Computed values

Compound  Symmetry  Functional  Wavenumber of the highest-lying longitudinal polar phonon [cm^-1]
CoSi3P3  P2_1, monoclinic  r2SCAN  521
CuAu-I In0.5Al0.5As  -  r2SCAN and r2SCAN+rVV10  371